Computed values

crystal  symmetry  case  functional  remark  calculated band gap [eV]
BiHf7Zr8O32  Cmm2  -  DFT (r2SCAN)  -  1.43
SrB12O19  Pmn2_1  -  hybrid DFT (HSE06)  -  9.04
LaAg2GaS4  I222  -  DD-r2SCANH with spin-orbit coupling  -  1.32
Zn24Be7SiTe32  P-43m  -  HSEsol  -  1.53
SrO3  Aea2  -  hybrid DFT (HSE06)  -  4.48
SnSiS4  I-4  -  DD-r2SCANH with spin-orbit coupling  -  3.98
BaHgSe  P6_3/mmc  -  evGW0  -  1.36
MgSc2HfTe6  P-31m  -  G0W0 with spin-orbit coupling  -  1.14
CeTh3O8  Pmmm  -  hybrid DFT (HSE06)  -  3.43
RhAsSe  Pca2_1  -  hybrid DFT (HSE06)  -  1.49
B3S4Br  P3_121  start: r²SCAN  GW (G0W0@r2SCAN)  -  5.14
Cs2H(NH2)  Pnna  -  hybrid DFT (HSE06)  -  3.52
MgSO4  Pnma  -  hybrid DFT (HSE06)  -  7.81
Li12Cu10Te11  P1  -  an optimally tuned hybrid with spin-orbit coupling  -  2.27
Ba2AlNbO6  P6_3mc  -  DFT (r2SCAN)  -  3.33
scheelite-type NdTaO4  -  -  hybrid DFT (HSE06)  4f levels left out  6.26
LiAl5O2N4  P2/m  -  hybrid DFT (HSE06)  -  5.33
Ag3VO4  P-43n  -  hybrid DFT (HSE06)  -  2.09
TeS  P3121  -  hybrid DFT (HSE06)  -  1.21
Sr2La2SiTe2Se  R-3m  -  G0W0 with spin-orbit coupling  -  0.25
Ag4Cd8In4TeSe15  Pm  -  HSEsol  -  1.07
Sr7AuSc16Se32  C2/m  -  HSEsol  -  0.00
Be4SeS3  P6_3mc  -  hybrid DFT (HSE06)  -  4.43
LiMg14InSeS15  P4mm  -  hybrid DFT (HSE06)  -  2.73